Computed values

Formula, Case, Method, Remark, Result
CH3CH* → CH3C* + H* on Al/Ru-terminated RuAl(110), -, rev-vdW-DF2, the saddle is mainly another motion than the bond's breaking, TS C···H distance (bond cleavage) 1.13 Å; TS imaginary mode frequency with a frozen slab (absolute value) 179 cm⁻¹; net charge on the adsorbate at the saddle point (Bader partitioning) -0.49 e; ΔE_ZPE‡ for the forward reaction -0.03 eV
elementary step Rh(acac)* + O* → Rh(CH3C(O)CHC(CH2)O)* + OH* on the Rh(100) surface, acac: acetylacetonate, rev-vdW-DF2, -, TS C···H distance (bond cleavage) 1.40 Å; H···O distance in the TS geometry (bond making) 1.40 Å; TS imaginary mode frequency with a frozen slab (absolute value) 1404 cm⁻¹; net charge on the adsorbate at the saddle point (Bader partitioning) -0.89 e; ΔE_ZPE‡ for the forward reaction -0.11 eV
Ru(dmbd)(CO)3* → Ru(CH3C(CH)C(CH2)CH3)(CO)3* + H* on Ru(10-15) with 5.9 CO nm⁻² preadsorbed, "1.69 nm² cell, dmbd: 2,3-dimethylbutadiene", rev-vdW-DF2, -, TS C···H distance (bond cleavage) 1.83 Å; TS imaginary mode frequency with a frozen slab (absolute value) 505 cm⁻¹; net charge on the adsorbate at the saddle point (Bader partitioning) -0.87 e; ΔE_ZPE‡ for the forward reaction -0.16 eV
elementary step CH3CH2C(O)CHCCCH* + O* → CH2CH2C(O)CHCCCH* + OH* on Ir(100), -, rev-vdW-DF2, "a lower path, on which other bonds change too, may exist", TS C···H distance (bond cleavage) 1.41 Å; H···O distance in the TS geometry (bond making) 1.36 Å; TS imaginary mode frequency with a frozen slab (absolute value) 1522 cm⁻¹; net charge on the adsorbate at the saddle point (Bader partitioning) -1.41 e; ΔE_ZPE‡ for the forward reaction -0.14 eV